Simulation summary

Within transition-state theory on r2SCAN+rVV10, MoCl5 adsorbed on a full inhibitor layer of butanethiol (bound by BuSH → C4H9S* + ½ H2; 5.7 per nm²), less one molecule per cell, on bare Ru(0001) (1.57 nm² cell, gas at 10 Pa) (remark: not checked against measurements; it binds more strongly between the inhibitors; the adsorbed precursor is ionized, so this holds only at about one per cell; with estimated vibrations) is found to have a log₁₀ of the equilibrium fractional surface coverage of the undissociated molecule at 400 °C, reactions excluded of 0.0.
Within ωB97M-V//ωB97X-D3(BJ), the gas-phase dissociation SnCl(NH2)2⁻ → Sn(NH2)2 + Cl⁻ (remark: not checked against measurements) is found to have an energy of dissociation at 0 K of 1.26 eV.
The reaction [C3H4F3S]* + MoCl5 → Cl* + [C3H4F3S]MoCl4 at a full inhibitor layer of CF3C2H4SH (bound by CF3C2H4SH + OH* → C3H4SF3* + H2O; 2.7 per nm²) on amorphous Al2O3 with 7.2×10¹⁴ OH/cm² (A = 1.11 nm², P = 10 Pa) was studied in transition-state theory on r2SCAN+rVV10 (remark: not checked against measurements; no saddle was found; one patch of a glass that a learned potential made; the products lie above the transition state; the slab has a lower form; with estimated vibrations), where its log10 of the reactive uptake coefficient at 400 °C equals 0.0.
A surface O atom (bonded to 2 Si; 2.8 Å below the surface's top heavy atom; one of 8 alike) of CH3-capped (101) facet of SiO2 in the α-cristobalite phase with 4.9 Si–CH3 bonds per nm² was studied in HSE06 ΔSCF on r2SCAN+rVV10 geometries (remark: its lab check passed, but had no case like this), where its O 1s BE (vs. E_vac, one-point calibration to experiment) equals 536.77 eV.
Within ωB97M-V//ωB97X-D3(BJ), bond breaking in a free CrBr molecule to give neutral Cr and Br atoms (remark: not checked against measurements; includes a large, rough spin-orbit shift) is found to have a dissociation energy at 0 K of 3.27 eV.
The reaction Hf(acac)3* + F* → HfF(acac)3(g) at the added Hf atom (originally bonded to 6 F) on (100) surface of HfF4 with one extra HfF4 unit (periodic surface cell, 1.52 nm² in area) was studied in r2SCAN+rVV10 (remark: not checked against measurements; a state may be metastable; crowded by its periodic images), where its E_des of the etch product equals 3.70 eV.
outward migration of hydrogen at Mo(110) (hydrogen at 1.8 atoms per nm², moving from its lowest energy minimum at depths of 2.15 to 4.3 Å to its lowest at depths up to 2.15 Å) was studied in RPBE on rescaled rev-vdW-DF2 geometries, where its overall activation energy (no ZPE) equals 0.35 eV.
Within r2SCAN, the Ru–vacancy pair moving on the Ti sublattice in C54-titanium disilicide (path: the lowest for long-range travel along one line) (remark: not checked against measurements) is found to have a diffusion barrier of 4.28 eV.
The reaction OH* + aniline → NHPh* + H2O on 4H-SiC(0001), with one OH on each top Si atom (0.98 nm² cell) was studied in optB88-vdW//r2SCAN+rVV10 (remark: not checked against measurements; on the hexagonally stacked one of this polytype's two terraces), where its reaction energy from the separated reactants to the adsorbed products equals 0.61 eV, its ΔE, separated reactants → separated products equals 1.18 eV, its overall reaction energy, separated reactants to separated products (annealed surface) equals 1.08 eV and its reaction energy for desorption of the gaseous product equals 0.57 eV.
Within HSE06 on r2SCAN+rVV10 geometries, La-doped antipolar orthorhombic Pbca Hf0.5Zr0.5O2 with 6.25% La on the cation sites and 1.56% charge-compensating O vacancies on the O sites (fully relaxed Hf15Zr15La2O63 supercell, one special quasi-random structure) (remark: not checked against measurements) is found to have a shift of the highest occupied level from its position in the polar Pca2_1 phase, using anion alignment of -0.03 eV and a CBM position referenced to the CBM of the polar Pca21 phase, using anion alignment of 0.08 eV.
Within r2SCAN+rVV10, La+Mo co-substituted HfO2 with the tetragonal P42/nmc structure (cation-site fractions: 6.25% La, 3.12% Mo) (fully relaxed Hf29La2MoO64 supercell, one special quasi-random structure) (remark: this method missed its lab check; the tetragonal cell is distorted, and is tetragonal only on average) is found to have an energy relative to the polar orthorhombic Pca2_1 phase of 29.0 meV per formula unit.
Within ωB97M-V//ωB97X-D3(BJ), gaseous FNO2 (name: nitryl fluoride) is found to have an O 2p weight in the hole orbital created by vertical ionization of 89 %, a F 2p weight in the hole orbital created by vertical ionization of 10 % and a root-mean-square (RMS) radius of the orbital from which the electron is removed in vertical ionization of 1.4 angstrom.
Within r2SCAN with semicore states, an O atom (bonded to 2 Ga and 1 Zn at 1.79 to 2.02 Å) in amorphous phase of In-Ga-Zn-O with 2:2:1 cation stoichiometry (non-defective cell, melt-quench realization 7) (remark: such values missed their lab check; a learned potential made the glass) is found to have a ¹⁷O C_Q of 5.35 MHz.
Within HSE06 on r2SCAN geometries, a Ga atom (bonded to 5 O; 3.64 Å from the defect) at an O vacancy holding two H (charge +2; as one H on metal and a hydroxyl; the missing O was bonded to 1 Ga and 3 Zn; nearest metals Ga at 1.7 Å, Zn at 2.1 Å, Zn at 2.2 Å, Zn at 2.7 Å and Ga at 3.0 Å) in amorphous phase of In-Ga-Zn-O with 1:3:2 cation stoichiometry (remark: such values missed their lab check; a learned potential made the glass; includes a lasting rearrangement of the glass) is found to have a C_Q (e²qQ/h) of ⁷¹Ga of 32.2 MHz.
A Zn atom (bonded to 4 O; to 5 O without the defect; 3.19 Å from the defect) at an O vacancy holding two H (charge 0; as one H on metal and a hydroxyl; the missing O was bonded to 3 In; nearest metals In at 2.0 Å, In at 2.1 Å, In at 2.3 Å, Zn at 3.0 Å and Zn at 3.2 Å) in InGaZnO4 in the amorphous state was studied in LAK on r2SCAN geometries (remark: such values missed their lab check; a learned potential made the glass; it may ionize in a larger cell; includes a lasting rearrangement of the glass), where its electric quadrupole interaction constant C_Q(⁶⁷Zn) equals 29.3 MHz.
the reaction Al(C2H5)I* → Al(C2H5)* + I* on Al/Sc-terminated Al3Sc(111) was studied in r2SCAN+rVV10//rev-vdW-DF2 (remark: this method puts whole depositions too far uphill), where its reaction energy for separately adsorbed reactants and products equals -0.19 eV.
A Sn atom (in ClSn; bonded to Cl, and to Ni of the surface) of reacted SnCl4 (split into Cl3Sn (on Al and Ni) and Cl (on Al and Ni)) on clean NiAl(110) surface (areal coverage of 1.08 per square nanometer) was studied in PBEsol ΔSCF on r2SCAN+rVV10 geometries (remark: its lab check passed, but had no case like this; its calibration, in a metal, may not carry over; other products may be lower), where its tin 3d5/2 electron binding energy below the Fermi level after calibration against a single experimental peak equals 485.59 eV.
Within LAK on r2SCAN geometries, an In atom (neighbours O at 2.02, 2.05, 2.12 and 2.18 Å; nearest metal Ga at 3.11 Å; 2.12 Å from the defect) at an O vacancy (charge +1; the missing O was bonded to 3 In and 1 Ga; nearest metals In at 2.1 Å, In at 2.1 Å, Ga at 2.4 Å, In at 2.6 Å and In at 3.6 Å) in non-crystalline In-Ga oxide of metal composition In:Ga = 3:1 (remark: a learned potential made the glass; it may ionize in a larger cell; this form is never the stable one in HSE06) is found to have a site-projected s spin magnetisation (PAW sphere) of 0.027 electrons, a p component of the local spin magnetization in the PAW sphere of 0.025 electrons and a d-orbital spin population in the atom's PAW sphere of 0.010 electrons.
Within harmonic transition-state theory on rev-vdW-DF2, the dissociation of TaF2* into TaF* and F* on N-terminated ε-TaN(10-11) (remark: this method missed its lab check on barriers) is found to have a log10 of the forward rate coefficient in s⁻¹ at 200 °C of 6.1, a log10 of the forward rate coefficient in s⁻¹ at 300 °C of 7.3, a log10 of the forward rate coefficient in s⁻¹ at 400 °C of 8.2 and a log10 of the reverse reaction rate per site in s⁻¹ at unit coverages and 300 °C of 5.4.
A substitutional Pb impurity at the Ga site (PbGa) in zinc-blende gallium monoarsenide (+1 charge state, 1 × 10²⁰ defects per cm³, excluding phonon scattering by free carriers) was studied in PBEsol (partly with r2SCAN force constants) + T-matrix and Boltzmann transport (remark: the same calculation in r2SCAN missed its lab check on dopants that give free carriers; the defect's scattering is probably a little low; from a small supercell, whose images affect the defect strongly), where its mean phonon-defect scattering rate τ⁻¹ at 0.5 THz from the force-constant perturbation VK alone equals 0.0049 ns⁻¹, its mean phonon-defect scattering rate τ⁻¹ at 1 THz from the force-constant perturbation VK alone equals 0.12 ns⁻¹, its mean phonon-defect scattering rate τ⁻¹ at 1.5 THz from the force-constant perturbation VK alone equals 1.7 ns⁻¹, its mean phonon-defect scattering rate τ⁻¹ at 2 THz from the force-constant perturbation VK alone equals 29 ns⁻¹, its mean phonon-defect scattering rate τ⁻¹ at 3 THz from the force-constant perturbation VK alone equals 14 ns⁻¹ and its mean phonon-defect scattering rate τ⁻¹ at 4 THz from the force-constant perturbation VK alone equals 0.91 ns⁻¹.
Within r2SCAN, substitutional S solute on the Cu site at a coherent (111) twin boundary in Cu (copper) (space group Fm-3m, cubic) is found to have a Q_Bader(S), site nearest the fault plane of -0.75 e, a nearest-neighbour distance of S at the site closest to the fault plane of 2.56 angstrom, a sulfur Bader net charge away from the fault (bulk-like site) of -0.75 e, a distance between S and its closest neighboring atom, far from the fault of 2.557 angstrom and a relaxation volume at a bulk-like site far from the fault plane of 4.0 Å³.
Within HSE06 on r2SCAN geometries, an O atom (bonded to 2 In and 1 Ga; to 2 In, 1 Ga and 1 Zn without the defect; 3.10 Å from the defect) at an O vacancy holding two H (charge +2; as one H on metal and a hydroxyl; the missing O was bonded to 1 In and 3 Zn; nearest metals Zn at 2.0 Å, Zn at 2.0 Å, In at 2.1 Å, Zn at 2.4 Å and Zn at 3.6 Å) in amorphous In-Ga-Zn oxide (In:Ga:Zn = 1:1:2) (remark: such values missed their lab check; a learned potential made the glass) is found to have a ¹⁷O C_Q of 5.49 MHz.
Within PBE0-D3(BJ)//ωB97X-D3(BJ), the gas-phase DEA reaction MoOS2 + e⁻ → MoOS⁻ + S (remark: not checked against measurements) is found to have a 0 K thermochemical threshold energy of 1.74 eV.
Within scalar-relativistic r2SCAN, the isolated neutral H–Ge diatomic system (most stable electronic state found within the spin-unrestricted approach) is found to have a net unpaired electron count at an internuclear distance of 0.6 Å of 3, a net unpaired electron count at an internuclear distance of 0.7 Å of 1, a net unpaired electron count at an internuclear distance of 0.8 Å of 1, a net unpaired electron count at an internuclear distance of 0.9 Å of 1, a net unpaired electron count at an internuclear distance of 1 Å of 1 and a net unpaired electron count at an internuclear distance of 1.1 Å of 1.